DFT results

amorphous HfO2 with 6.7 OH per nm², reaction O-H* + Hf(OiPr)4 → O-Hf(OiPr)3* + iPrOH (Hf(OiPr)4 = tetraisopropoxohafnium), 2.39 nm² cell, gas at 10 Pa / transition-state theory on rev-vdW-DF2//r²SCAN+rVV10 (remark: this method missed its lab check on sticking probabilities; one patch of a glass that a learned potential made) / log10(net TOF / s⁻¹) at 150 °C, without competing reactions: 1.6 / log10(net TOF / s⁻¹) at 250 °C, without competing reactions: 3.9 / log10(net TOF / s⁻¹) at 350 °C, without competing reactions: 4.0 / log10(net TOF / s⁻¹) at 450 °C, without competing reactions: 4.0